Calculations on As substituting for Ge (site 4 of 6) in Ge3Si (space group P3m1) (16.7% As) with LDA (VWN) yield a calculated gap between filled and empty levels of 0.000 eV.
Calculations on a neutral vacant Ga site (Va_Ga) (next to 4 As) in In2GaPAs2 (space group P1, #1) (cell size N_atoms = 24) with B3LYP (remark: doubtful: the step to a band edge, which was taken from another method's bands, may not hold here) yield a calculated gap between filled and empty levels of 0.000 eV.
With HSE06@PBE, we obtain for a neutral F interstitial (F_i) in ZnCdGaAl3O8 (space group R3m, #160) (cell size N_atoms = 28) a calculated gap between filled and empty levels of 2.554 eV, a net spin moment of the cell of 1 μB and a largest spin moment on one atom of 0.369 μB.
Calculations on Cs substituting for Rb in RbMo3Te3 (space group P63/m) (1 in 4) with TPSS yield a calculated gap between filled and empty levels of 0.000 eV.
Calculations on Au substituting for Ru in RuAl2 (space group I4/mmm) (1 in 9) with B3LYP yield a calculated gap between filled and empty levels of 0.000 eV.
Calculations on Al on the Si site (Al_Si) (next to 2 Mo, 5 Si and 3 W) in WMo2Si6 (space group C222, #21) (4.17% Al doping) with LDA (VWN) yield a calculated gap between filled and empty levels of 0.000 eV.
With PBEsol+D3(BJ), we obtain for Ge substituting for P in Al2NP (space group Cm) (under -2.25% of biaxial strain in the (10-10) plane (on the ordered crystal's own axes), 1 in 8) a calculated gap between filled and empty levels of 0.000 eV.
Calculations on Li2NbBiO6 (space group R3, #146) with HSE06@PBE yield a calculated gap between filled and empty levels of 2.937 eV.
With GGA-PBEsol, we obtain for F on the O site (F_O) (site 5 of 8) in NbVMoO8 (space group Cm, #8) (12.5% F doping) a calculated gap between filled and empty levels of 0.000 eV.
With r2SCAN+rVV10, we obtain for Cd on the In site (Cd_In) (site 1 of 2) in In2Ga3As5 (space group Cm, #8) (1 in every 6 substituted) a calculated gap between filled and empty levels of 0.000 eV.
Calculations on a neutral H interstitial (H_i) in ScIn3N4 (space group Pm-3m, #221) (cell size N_atoms = 32) with GGA-PBEsol yield a calculated gap between filled and empty levels of 0.000 eV.
With DFT-LDA, we obtain for a neutral P antisite on the Sb site (P_Sb) in InGaPSb (space group Pmm2, #25) (-1.6% biaxial strain in the (001) plane of the ordered structure, 32-atom supercell) a calculated gap between filled and empty levels of 0.000 eV.
Calculations on a neutral vacant W site (Va_W) in MoWSe4 (space group P-6m2, #187) (cell size N_atoms = 24) with GGA-PBEsol (remark: doubtful: the moment doesn't fit the electron count, so bands are partly filled on this k-mesh) yield a calculated gap between filled and empty levels of 0.000 eV.
With GGA-PBE, we obtain for Sb on the Mg site (Sb_Mg) (next to 1 S and 3 Se) in Mg3SSeTe (space group P3m1, #156) (1 in every 12 substituted) (remark: doubtful: the moment doesn't fit the electron count, so bands are partly filled on this k-mesh) a calculated gap between filled and empty levels of 0.000 eV.
Calculations on O substituting for Cl in Cs2LiInCl6 (space group Fm-3m) (8.33% O) with HSE06@PBE yield a calculated gap between filled and empty levels of 2.614 eV, a net spin moment of the cell of 1 μB and a largest spin moment on one atom of 0.491 μB.
With GGA-PBE, we obtain for Ga4AsSb3 (space group Amm2, #38) a calculated gap between filled and empty levels of 0.000 eV.